DFT results

RuCo2PtAl4 (C2/m), point defect Ni_Co, 1 of 8 replaced by vdW-DF (remark: doubtful: it includes the strain energy of another functional's geometry) => substitution energy -0.1 eV
Rh4PdGa5 (P4/mmm) by mBEEF => near-Fermi-level density of states (DOS, window half-width ≈ 0.2 eV) 0.326 states/eV per atom
(010)-oriented In2GaP2Sb surface (Cm), film 6.3 angstroms in thickness by SevenNet-l3i5 (machine-learned potential) => surface formation energy 0.5 J m⁻²
Ta3NbCo8Ga4 (Pm-3m) by BEEF-vdW (remark: doubtful: it includes the strain energy of another functional's geometry) => formation energy referenced to the Fm-3m phases of TaCo2Ga and NbCo2Ga -0.397 meV atom⁻¹
Sr3CaPd4Ag4 (Pmm2) by HSE12 => calculated band-gap energy 0.0 eV
ScFeAl2 (P4/mmm), (110) surface, 8.3 Å film by LDA (remark: doubtful: it includes the strain energy of another functional's geometry) => surface formation energy 1.8 J m⁻²
(11-20)-oriented Al2BP2As surface (P3m1), film 3.7 angstroms in thickness by HSE06 => ionization potential (IP) 6.1 eV
LiCdInTeSe2 (P1) by HSE06 => formation energy from the elements -0.8 eV per atom
Ba4InO, slab cut parallel to the (001) plane, ~9 Å thick, indexed on the ordered crystal's axes, outermost Ba replaced by Sr by mBEEF => near-Fermi-level density of states (DOS, window half-width ≈ 0.2 eV) 0.905 states/eV per atom
HfNbSn2S8 (Pm), ultrathin sheet, 1 monolayer by MACE-MPA-0 (machine-learned potential) (remark: doubtful: it includes the strain energy of another functional's geometry) => formation energy from the elements -0.8 eV per atom
Zr5Ru6Al (Immm), point defect V_Zr⁰ (site 1 of 3), supercell size: 24 atoms by MS0 => near-Fermi-level density of states (DOS, window half-width ≈ 0.4 eV) 0.489 states/eV per atom
(010)-oriented V2Ru surface (Cmcm), film 12.6 angstroms in thickness by MS-B86bl => near-Fermi-level density of states (DOS, window half-width ≈ 0.2 eV) 0.837 states/eV per atom